We ran rev-vdW-DF2 on free-standing 2H-MoSe$_2$ monolayer with an adsorbed Hf atom (remark: the same atoms are lower as another defect; such values missed their lab check) and found that its transition level above valence band (+1/0) is 0.62 eV, its transition level below conduction band (+1/0) is 0.87 eV, its transition level relative to the vacuum level (+1/0) is -4.91 eV, its transition level above valence band (0/-1) is 1.49 eV, its transition level below conduction band (0/-1) is 0.00 eV and its transition level relative to the vacuum level (0/-1) is -4.04 eV.
When a magnesium–carbon defect pair (Mg$_\text{Si}$–C$_\text{O}$) in alpha-quartz silica in P3$_2$21 (charge -1, spin 1/2, about C1 symmetry, nucleus: Si with 3 O at 1.63 to 1.65 Å and 1 C at 1.79 Å, 1.79 Å from the atom with the most spin) is calculated with r2SCAN on HSE06 geometries, the net spin on the atom (in its Voronoi cell) is 0.051 electrons.
When Cl adsorbed on the Co/Si-terminated CoSi(100) surface with 15.4 preadsorbed Si atoms per nm² (1.17 nm² surface supercell) is calculated with RPBE//rev-vdW-DF2 (remark: the same calculation in rev-vdW-DF2 missed its lab check on clean surfaces; the surface itself rearranges; the layer rearranges into a higher form than its reference, and a lower one may exist), the adsorption energy (negative if bound) is -3.34 eV and the change in adsorption energy from the clean surface (positive if weaker) is -0.33 eV.
When a Ga atom (bonded to 4 O at 1.82 to 1.90 Å) in amorphous In-Ga-Zn oxide (In:Ga:Zn = 1:1:2) (defect-free, quenched sample 6) is calculated with r2SCAN (remark: such values missed their lab check; a learned potential made the glass), the quadrupole coupling C_Q of ⁷¹Ga is -23.2 MHz and the field-gradient asymmetry η is 0.55.
When amorphous InGaZnO$_4$ with 12.0 HCl nm⁻² adsorbed on the clean surface (surface unit cell of 1.16 nm²) is calculated with r2SCAN+rVV10 (remark: a rebuilt layer, which a real surface needn't reach; one patch of a glass that a learned potential made), the mean Bader charge before the modification (surface Ga bonded to 1 Cl of the added atoms) is 1.96 e, the mean Bader charge after the modification (surface Ga bonded to 1 Cl of the added atoms) is 1.95 e, the mean length of the intact back bonds to O before the modification (surface Ga bonded to 1 Cl of the added atoms) is 1.849 Å and the mean length of the intact back bonds to O after the modification (surface Ga bonded to 1 Cl of the added atoms) is 1.988 Å.
We ran LDA on r2SCAN+rVV10 geometries on a substrate-free TiO$_2$ film (tetragonal rutile, P42/mnm) with (101) orientation and 6 layers of cations (cell: 2×1, cell area: 50 Å², HF uptake: 5 per face per cell) (remark: not checked against measurements) and found that its surface energy (mean of both faces, relative to the crystal and free HF at 0 K) is -1.39 J/m2 and its energy change from the bare film (per HF taken up, negative if favorable) is -1.715 eV.
When a tin-vacancy complex (V$_\text{Si}$–Sn$_\text{Si}$) in diamond cubic silicon (charge +1, spin 1/2, about C2h symmetry, nucleus: Si with 4 Si at 2.36 to 2.39 Å, 3.92 Å from the atom with the most spin, mean of 2 alike) is calculated with HSE06 (remark: sensitive to the k-mesh; the isotropic part lacks core polarization), the principal ²⁹Si hyperfine value (smallest in size) is -6.63 MHz, the principal ²⁹Si hyperfine value (middle in size) is -6.77 MHz and the principal ²⁹Si hyperfine value (largest in size) is -12.9 MHz.
We ran rev-vdW-DF2//r2SCAN+rVV10 on the reaction Cu* + HBr(g) + PMe3(g) → CuBr(PMe3)(g) + 0.5 H2(g) at the added Cu atom (originally bonded to 3 Cu) on Cu(111) + adatom (surface unit cell of 1.37 nm²) (remark: not checked against measurements) and found that its overall reaction energy per atom removed is -1.29 eV.
When Al$_2$O$_3$(0001) (α phase, fluorinated, bridging F: 15.3 nm⁻²) is calculated with PBEsol ΔSCF on r2SCAN+rVV10 geometries (remark: its lab check passed, but had no case like this), the core-level O 1s binding energy (interior line, about 3 Å deep, from the vacuum level, calibrated to one measured line) is 538.22 eV.
When the reaction O-H* + HfI4 → O-HfI3* + HI at a full inhibitor layer of aniline (bound by aniline + OH* → C6H6N* + H2O; 4.2 per nm²), less one molecule per cell, on a-HfO$_2$ with a surface OH coverage of 6.7 per nm² (1.19 nm² supercell, gas pressure 10 Pa) is calculated with transition-state theory on r2SCAN+rVV10 (remark: not checked against measurements; one patch of a glass that a learned potential made; with estimated vibrations), the log10 of the net rate per site in s⁻¹, ignoring competing reactions (150 °C) is -5.1, the log10 of the net rate per site in s⁻¹, ignoring competing reactions (250 °C) is -4.5 and the log10 of the net rate per site in s⁻¹, ignoring competing reactions (350 °C) is -4.1.
We ran r2SCAN-D4 on a saddle from the learned potential OrbMol-v2 on the reaction of Ir(CH$_2$CHCH$_2$)(CO)$_3$ with SiH$_4$ to form Ir(SiH$_3$)(CO)$_3$ and CH$_3$CHCH$_2$ in the gas phase (remark: not checked against measurements; DFT didn't confirm this saddle) and found that its transition-state electronic energy relative to the separated reactants (singlet path, step 1 of 2) is 41.4 kJ/mol.
When the dissociation step *Ti(CH$_3$)(NH$_2$)Cl$_3$ → *Ti(NH$_2$)Cl$_3$ + *CH$_3$ on the (100) facet of TiN terminated by both N and Ti is calculated with harmonic transition-state theory on RPBE//rev-vdW-DF2, the log10 of the forward rate constant in s⁻¹ (200 °C) is -0.1, the log10 of the forward rate constant in s⁻¹ (300 °C) is 2.0, the log10 of the forward rate constant in s⁻¹ (400 °C) is 3.5 and the log10 of the backward rate constant in s⁻¹ (300 °C, per site at unit coverages) is -2.0.
When the gas-phase dissociative ionization e⁻ + HtBu-amd → CH3C(NH)NC(CH3)3⁺ (rearranged) + tBu + 2 e⁻ (parent molecule: N,N'-di-tert-butylacetamidine) is calculated with PBE0-D3(BJ)//ωB97X-D3(BJ), the thermochemical threshold energy at 0 K is 8.39 eV.
We ran ωB97X-D3(BJ) on the insertion SiH$_2$(CH$_3$)$_2$(g) + SiH$_2$(g) → CH$_3$SiH(CH$_3$)SiH$_3$(g) and found that its Si-H distance (broken bond, in the product) is 3.19 Å, its Si-H Mayer bond order (broken bond, in the product) is 0.00, its Si-Si distance (new bond in the product) is 2.33 Å, its Si-Si Mayer bond order (new bond in the product) is 0.94, its Si-H distance (new bond in the product) is 1.49 Å and its Si-H Mayer bond order (new bond in the product) is 0.95.
We ran rev-vdW-DF2 on the reaction Ir(EtCp)(chd)* → Ir(cyclo[C(CHCH3)CHCHCHCH])(chd)* + H* on Ir(111) precovered with 1.2 (EtCp) per nm² (1.61 nm² cell, chd: 1,3-cyclohexadiene) (remark: this method missed its lab check on clean surfaces' barriers) and found that its activation barrier from the adsorbed reactant is 0.74 eV and its energy of the transition state less that on the clean surface, both relative to the gas is 0.42 eV.
We ran RPBE-D3//r2SCAN+rVV10 on dicobalt hexacarbonyl tert-butylacetylene adsorbed on bare monoclinic ZrO2(-111) (coverage 0.75 per nm², reacted: 2 of its O on 1 Zr, 1 of its Co on 1 O, rearranged, and in the adsorbate 1 Co-C bond opened and 1 C-C and 1 Co-C bonds formed) (remark: not checked against measurements; other products may be lower) and found that its reactive adsorption energy from the gas (negative if exothermic) is -1.21 eV.
When a Sn atom (bonded to 3 N and C) of gaseous tris(dimethylamido)(methyl)tin (SnMe(NMe2)3) (isolated, in vacuum) is calculated with PBEsol ΔSCF on r2SCAN+rVV10 geometries (remark: its calibration, in a metal, may not carry over), the core-level Sn 3d5/2 binding energy (from the vacuum level, calibrated to one measured line) is 491.34 eV.
When gaseous ZnI is calculated with ωB97M-V//PBE0-D3(BJ), the ground-state spin multiplicity is 2.
We ran ωB97X-D3(BJ) on gaseous PhEt (name: ethylbenzene) and found that its zero-point energy is 4.310 eV.
We ran transition-state theory on HSE06-D3(BJ)//r2SCAN+rVV10 on methoxo(methyl)bis(methylcyclopentadienyl)hafnium adsorbed on a full inhibitor layer of acetylacetone (enol) (bound by Hacac + NH2* → C5H7O2* + NH3; 3.4 per nm²) on NH$_2$/NH-terminated amorphous Si$_3$N$_4$ (4.3 NH$_2$/nm², 4.3 NH/nm²) (1.16 nm² supercell, gas pressure 10 Pa) (remark: not checked against measurements; one patch of a glass that a learned potential made; the slab has a lower form; with estimated vibrations) and found that its log10 of the equilibrium fractional coverage by the intact molecule, ignoring reactions (250 °C) is -7.8.
We ran r2SCAN+rVV10//rev-vdW-DF2 on RhCl(PF₃)₂* dissociation into RhCl(PF₃)* and PF₃* on Cl-precovered Rh(111) (6.4 Cl/nm²) (1.57 nm² cell) (remark: the same calculation in rev-vdW-DF2 missed its lab check on clean surfaces' barriers; the saddle has no imaginary mode on a rigid slab; the saddle is mainly another motion than the bond's breaking; the slab's lower magnetic state isn't used) and found that its activation barrier from the adsorbed reactant is 1.45 eV and its energy of the transition state less that on the clean surface, both relative to the gas is 2.98 eV.
We ran r2SCAN+rVV10 with HSE06 band edges on interstitial W in ZnTe in F-43m (remark: a lower state may be missing; spin-orbit coupling matters here, and is left out; less sure for a partly filled d or f shell; a charge may not be stable; an unsure finite-size correction) and found that its transition level above valence band (+3/+2) is 0.24 eV and its transition level below conduction band (+3/+2) is 2.08 eV.
When an O atom (bonded to 4 In; 3.91 Å from the defect) at interstitial H (charge +1; as a hydroxyl; nearest metals In at 2.6 Å, In at 2.6 Å, In at 2.9 Å, In at 3.0 Å and In at 3.2 Å) in a-In$_2$O$_3$ is calculated with HSE06 on r2SCAN geometries (remark: such values missed their lab check; a learned potential made the glass; the sign means little, as η is near 1), the quadrupole coupling C_Q of ¹⁷O is -1.67 MHz.
When an unsupported (110) film with a thickness of 0.67 nm, made of cubic tungsten in Im-3m (thickness: 3 atomic layers, top-side adsorbate: ordered F at 7 atoms/nm², temperature: 300 K, transport direction: [001]) is calculated with RPBE on rescaled r2SCAN geometries (remark: not checked against measurements), the ballistic conductance per width is 8.59 G₀/nm, the ballistic conductance per cross-sectional area is 0.981 ×10¹⁵ S/m², the ratio to the bulk's ballistic conductance per area is 1.09, the ratio to the bulk's conductivity (at the same constant relaxation time) is 0.791 and the ratio to the clean film's ballistic conductance (along the same crystal direction) is 0.751.